[optB88-vdW//rev-vdW-DF2] reaction Ni(iPr-dad)2* → Ni(CH3CH(CH3)NCHCHNC(CH3)CH3)(iPr-dad)* + H* on Al/Ni-terminated NiAl(110), iPr-dad: 1,4-diisopropyl-1,4-diazabutadiene (remark: the same calculation in rev-vdW-DF2 missed its lab check): activation energy (Ea) relative to the adsorbed reactant state = 0.65 eV, apparent activation energy relative to the gas-phase reactant = -0.74 eV
[rev-vdW-DF2] the reaction SiF2N(CH3)2* → N(CH3)2* + SiF2* on Si-terminated NbSi2(10-12) (remark: this method missed its lab check): activation energy (Ea) relative to the adsorbed reactant state = 0.99 eV
[r2SCAN+rVV10//rev-vdW-DF2] *BCl3 → *BCl2 + *Cl over Ni(111) (remark: the same calculation in rev-vdW-DF2 missed its lab check): activation energy (Ea) relative to the adsorbed reactant state = 0.05 eV, apparent activation energy relative to the gas-phase reactant = -1.49 eV
[optB88-vdW//rev-vdW-DF2] dissociation of adsorbed cyclo[C(CH2CH3)CH2CH2CH2CH2CH] into cyclo[C(CH2CH3)CH2CH2CH2CHCH]* and H* on Ru(0001) (remark: the same calculation in rev-vdW-DF2 missed its lab check): activation energy (Ea) relative to the adsorbed reactant state = 0.18 eV, apparent activation energy relative to the gas-phase reactant = -1.26 eV
[RPBE//rev-vdW-DF2] elementary step Mo(N(CH3)2)4* → Mo(CH3NCH2)(N(CH3)2)3* + H* on the O-covered Mo(110) surface (11.4 O atoms nm⁻²), 1.75 nm² surface supercell (remark: includes a transfer of charge that depends on the cell, and is probably overstated; an adsorbed state may be short-lived; it may split as it lands; the layer has a lower arrangement that the search missed): activation energy (Ea) relative to the adsorbed reactant state = 2.04 eV
[rev-vdW-DF2] dissociation of adsorbed H2O into adsorbed OH and H on O-precovered Rh(111) (11.9 O atoms per nm²), 1.01 nm² surface supercell (remark: this method missed its lab check on clean surfaces' barriers): activation energy (Ea) relative to the adsorbed reactant state = 1.52 eV, ETS − E(separately adsorbed products) = 0.18 eV, apparent activation energy relative to the gas-phase reactant = 0.87 eV, difference in gas-referenced transition-state energy between the covered and clean surfaces (covered − clean) = 0.45 eV
[RPBE//rev-vdW-DF2] surface reaction Co(CH2CCH2)(CO)2_ads → Co(CO)2_ads + CH2CCH2_ads over Co(0001): activation energy (Ea) relative to the adsorbed reactant state = 0.31 eV
[rev-vdW-DF2] elementary step COH* → CO* + H* at the Al/Rh-terminated (110) surface of RhAl (remark: this method missed its lab check): activation energy (Ea) relative to the adsorbed reactant state = 0.82 eV
[RPBE//rev-vdW-DF2] Al(CH3)2ClI* ⟶ Al(CH3)2Cl* + I* at the Al-terminated (110) facet of γ-phase TiAl: activation energy (Ea) relative to the adsorbed reactant state = 0.74 eV
[rev-vdW-DF2] the reaction CH2NH2* → CH2NH* + H* on Si/Ti-terminated C54-TiSi2(131) (axes a < b < c) (remark: this method missed its lab check): activation energy (Ea) relative to the adsorbed reactant state = 0.93 eV
[r2SCAN+rVV10//rev-vdW-DF2] reaction Ir(acac)2* → Ir(CH3C(O)CHC(CH2)O)(acac)* + H* on Al/Ir-terminated IrAl(110), acac: acetylacetonate (remark: the same calculation in rev-vdW-DF2 missed its lab check): activation energy (Ea) relative to the adsorbed reactant state = 0.43 eV
[r2SCAN+rVV10//rev-vdW-DF2] CHNH(a) → CH(a) + NH(a) at the Si-terminated NiSi2(111) surface (remark: the same calculation in rev-vdW-DF2 missed its lab check; the surface itself rearranges): activation energy (Ea) relative to the adsorbed reactant state = 2.05 eV